the gas-phase reaction Zr(NMe2)3(StBu) → Zr(NMe2)3 + StBu was studied in ωB97M-V//PBE0-D3(BJ) (remark: not checked against measurements), where its DH_298 (bond dissociation enthalpy) equals 381.9 kJ mol⁻¹, its Gibbs energy change on reaction at 298 K and 1 bar equals 327 kJ mol⁻¹, its Gibbs energy change on reaction at 500 K and 1 bar equals 287 kJ mol⁻¹ and its Gibbs energy change on reaction at 700 K and 1 bar equals 247 kJ mol⁻¹.
The ligand transfer F* + BCl3 → Cl* + BFCl2, which hands Cl to a top Hf atom (originally bonded to 5 F and 3 O) on fluorinated m-HfO2(-111) with 18.3 F/nm² (1.31 nm^2 surface supercell) was studied in transition-state theory on r2SCAN+rVV10 (remark: this method missed its lab check on barriers; a lower path may exist; a surface atom is also pulled from its site; the starting site has a lower form; the surface is metastable, as it has a lower form), where its common logarithm of the reaction frequency per free site in s⁻¹ at 150 °C, gas supplied at 1 Torr equals -5.3, its common logarithm of the reaction frequency per free site in s⁻¹ at 250 °C, gas supplied at 1 Torr equals -4.1, its common logarithm of the reaction frequency per free site in s⁻¹ at 350 °C, gas supplied at 1 Torr equals -3.2, its log10(k/s⁻¹) from the adsorbed state at 150 °C equals 0.9, its log10(k/s⁻¹) from the adsorbed state at 250 °C equals 2.9 and its log10(k/s⁻¹) from the adsorbed state at 350 °C equals 4.4.
The Pt_{Si}–C_{i} pair in silicon (Si) (charge +1, spin 1/2, about Cs symmetry, nucleus: Si with 4 Si at 2.34 to 2.36 Å, 3.19 Å from the atom with the most spin, mean of 2 alike) was studied in HSE06, where its Voronoi spin population of the atom equals 0.034 electrons, its s contribution to the site's PAW-sphere spin magnetisation equals 0.004 electrons, its PAW-sphere p spin population of the atom equals 0.012 electrons and its d contribution to the site's PAW-sphere spin magnetisation equals 0.001 electrons.
Within HSE06 ΔSCF on r2SCAN geometries, an O atom (neighbours Zn at 2.06 Å (which has 3 O), In at 2.13 Å (5 O), In at 2.15 Å (6 O), In at 2.19 Å (5 O); 3.25 Å from the defect) at interstitial H (charge -1; as H on metal; nearest metals Zn at 1.6 Å, Zn at 1.7 Å, In at 3.3 Å, Zn at 3.4 Å and Zn at 3.4 Å) in low-density non-crystalline InGaZnO4 (mass density 5.24 g/cm³) (remark: not checked against measurements; a learned potential made the glass; usually not the lowest form at this charge; without the cell's charged background, about 0.2 eV higher per unit of positive charge) is found to have an O 1s binding energy relative to the average for oxygen in the defect-free film of -0.47 eV.
the (33-68)[1-100] symmetric tilt GB in hcp Ru was studied in r²SCAN, where its smallest distance between two Ru atoms equals 2.28 Å.
The reaction SiH2Cl2(g) → SiHCl2* + H* (dissociative adsorption; SiHCl2 goes to the C atom and H to the Si atom) at the two atoms of one dimer (bare Si and bare C) on 2×1 reconstruction of the clean Si(001) surface (periodic surface cell, 2.36 nm²) was studied in HSE06-D3(BJ)//r2SCAN+rVV10 (remark: not checked against measurements), where its E_ads of the unreacted molecule (negative = bound) equals -0.70 eV and its reaction energy ΔE, separated reactants → product equals -2.85 eV.
Within r2SCAN+rVV10//rev-vdW-DF2, Al(N(CH3)2)3F* on Al-terminated Al3Ta(110) (remark: the same calculation in rev-vdW-DF2 missed its lab check) is found to have a formation energy (reference states: Al(s), CH4(g), NH3(g), HF(g), H2(g)) of 0.92 eV.
Within HSE06, Ge on Al's site in alpha-Al2O3 [R-3c] (in its lowest form at each charge) (remark: not checked against measurements) is found to have a lowest principal value of the defect elastic dipole, q = -1, Fermi energy at the valence-band maximum (expansion positive) of 9.3 eV, an intermediate principal value of the elastic dipole tensor (positive = expansive) for charge state -1, Fermi level at the VBM of 26.0 eV and a maximum eigenvalue of the elastic dipole tensor P_ij for q = -1 and E_F = E_VBM (positive = expansive) of 26.0 eV.
Within harmonic transition-state theory on RPBE//rev-vdW-DF2, the reaction cyclo[C(CHCH)CCCHCH]* → cyclo[C(CH)CCCHCH]* + CH* on Si-terminated NiSi2(111) (remark: the surface itself rearranges) is found to have a log₁₀ of the forward rate constant k_f (s⁻¹) at 200 °C of -9.1, a log₁₀ of the forward rate constant k_f (s⁻¹) at 300 °C of -5.4, a log₁₀ of the forward rate constant k_f (s⁻¹) at 400 °C of -2.8 and a log10(k_rev/s⁻¹) at 300 °C, per site at unit coverages of 8.3.
The γ-line for a rigid shift of 1/3[1-100] on the (0001) plane of aluminum nitride (AlN) [#186] (glide set, 2% biaxial compressive strain in the slip plane) was studied in PBEsol on r2SCAN geometries (remark: not checked against measurements), where its unstable stacking energy, atoms relaxed only perpendicular to the fault plane equals 2563 mJ/m² and its γ-surface energy at the full slip vector, atoms relaxed only perpendicular to the slip plane equals 138 mJ/m².
The reaction RuO4 → RuO4* (between the inhibitors) at a full inhibitor layer of benzotriazole (bound by benzotriazole → C6H4N3* + ½ H2; 4.7 per nm²) on bare Cu(111) (1.48 nm² cell) was studied in rev-vdW-DF2//r2SCAN+rVV10 (remark: not checked against measurements; the inhibitors move aside, over an unknown barrier; the top may be a constrained point on the way into the layer), where its ΔE‡ relative to the separated reactants equals 1.03 eV.
A surface Ta atom (bonded to 5 N, and to 2 C of the adsorbate; 0.6 Å below the adsorbate-free surface's top heavy atom) beside intact adsorbed aniline on clean c-TaN(100) with a distorted structure (surface coverage 0.65 nm⁻²) was studied in r2SCAN on r2SCAN+rVV10 geometries (remark: the thin slab distorts; the surface is metastable, as it has a lower form), where its net Bader charge of the tantalum atom in the ground state equals 1.84 e and its q_Bader(Ta) with the core hole (hole charge included) equals 1.35 e.
Within rev-vdW-DF2, adsorbed atomic P on Al-terminated RuAl(100) (remark: this method missed its lab check) is found to have a reaction energy of formation from gaseous PH3 and gaseous H2 of -1.32 eV.
Tetrakis(dimethylamido)zirconium adsorbed on amorphous SiO2 with 4.1 OH per nm² (1.45 nm² cell) was studied in HSE06-D3(BJ)//r2SCAN+rVV10 (remark: not checked against measurements; one patch of a glass that a learned potential made; the slab has a lower form), where its molecular adsorption energy (negative if bound) equals -1.42 eV.
Within optB88-vdW//r2SCAN+rVV10, the reaction [CHO2]* + MoCl5 → Cl* + [CHO2]MoCl4 at a full inhibitor layer of HCOOH (bound by HCOOH + NH2* → CHO2* + NH3; 4.3 per nm²), less one molecule per cell, on amorphous Si3N4 with 4.3×10¹⁴ cm⁻² NH2 and 4.3×10¹⁴ cm⁻² NH (simulation cell cross-section 1.16 nm²) (remark: not checked against measurements; its edge-sharing tetrahedra may be unusually reactive; one patch of a glass that a learned potential made; the separated products may be too high; the slab has a lower form) is found to have an overall energy change of reaction from isolated reactants to isolated products of 0.18 eV.
Within r2SCAN with HSE06 band edges, W_{Al} in Al3YN4 [#8] (ordered alloy, 2a site coordinated by 4 N at an average distance of 1.96 Å, under the growth conditions most favorable for this defect, Δμ_W = 0 eV and Δμ_Al = -2.17 eV relative to the elemental phases) (remark: the host itself is unstable; the chemical potentials are unsure; an unsure finite-size correction; not checked against measurements) is found to have a formation energy in the +3 charge state with the Fermi level at the valence band maximum of -4.87 eV and a formation energy in the -3 charge state with the Fermi level at the valence band maximum of 13.75 eV.
Hf0.75Zr0.25O2, orthorhombic Pbca, antipolar, V_O site fraction 1.56%, uncompensated (0 GPa, Hf24Zr8O63 quasirandom supercell, single configuration) was studied in PBEsol (remark: not checked against measurements), where its shortest pseudocubic lattice parameter equals 4.999 Å, its intermediate-length cell edge in the pseudocubic setting equals 5.043 Å and its longest pseudocubic lattice parameter equals 5.225 Å.
interstitial F at the Σ5 (310)[001] symmetric tilt grain boundary in θ-CuAl2 (solute concentration at the boundary of 1 atom/0.91 nm²) was studied in RPBE (remark: not checked against measurements), where its Rice-Wang change in work of separation per solute atom, solute left in its as-cleaved position (negative if embrittling) equals -1.58 eV.
Within ωB97M-V//ωB97X-D3(BJ), the gas-phase release of a singly charged chlorine cation from WOCl2⁺ to form WOCl (remark: not checked against measurements) is found to have a 0 K dissociation energy of 8.88 eV.
the gas-phase ion-pair formation e⁻ + SnEt4 → SnEt3⁺ + C2H5⁻ + e⁻ was studied in r2SCAN-D4//ωB97X-D3(BJ) (remark: not checked against measurements), where its thermochemical threshold E_th(0 K) equals 9.05 eV.
a Si dangling bond (backed by three O) with added H near the interface of nitrided SiO2 on Si(001) (5.9 Å into the a-SiO2 from interface 1) was studied in r²SCAN (remark: one site in one model; a lower structure may be missing; the same calculation in HSE06 missed its lab check), where its reaction energy ΔE for passivation with a reservoir of H2 molecules (Fermi level in the middle of the silicon band gap, negative when exothermic) equals -1.77 eV.
Within binary-encounter-Bethe (BEB) theory on Hartree-Fock orbitals with an ωB97M-V threshold, gaseous ZrF2Cl2 (name: dichlorodifluorozirconium) (remark: not checked against measurements; Hartree-Fock's electronic state may differ from DFT's) is found to have a 200 eV total electron ionisation (EI) cross-section of 8.92 Å², a 500 eV total electron ionisation (EI) cross-section of 5.49 Å² and a 1000 eV total electron ionisation (EI) cross-section of 3.40 Å².
Within HSE06, Ru_{Zn} in zinc oxide (ZnO) (charge +1, spin 5/2, about C3v symmetry, nucleus: Ru with 4 O at 2.04 to 2.05 Å, part of the defect and with the most spin) is found to have a Voronoi spin population of the atom of 3.785 electrons, a s contribution to the site's PAW-sphere spin magnetisation of 0.008 electrons, a PAW-sphere p spin population of the atom of 0.049 electrons, a d contribution to the site's PAW-sphere spin magnetisation of 3.466 electrons and an atomic f spin population ρ_f (PAW sphere) of 0.002 electrons.
An In atom (bonded to 5 O and 1 H; to 5 O without the defect; 1.95 Å from the defect) at an O vacancy holding two H (charge +2; as one H on metal and a hydroxyl; the missing O was bonded to 1 In, 2 Ga and 1 Zn; nearest metals Zn at 1.8 Å, In at 2.0 Å, Ga at 2.4 Å, Ga at 2.8 Å and Ga at 3.2 Å) in amorphous In-Ga-Zn oxide (In:Ga:Zn = 1:2:1) was studied in r²SCAN (remark: not checked against measurements; a learned potential made the glass; includes a lasting rearrangement of the glass; without the cell's charged background, about 0.2 eV higher per unit of positive charge; with the core hole its sign may differ), where its initial-state chemical shift of the In 1s binding energy from its mean in the defect-free film equals 0.41 eV and its In 1s binding energy shift without final-state effects, relative to the same atom in the absence of the defect equals 0.12 eV.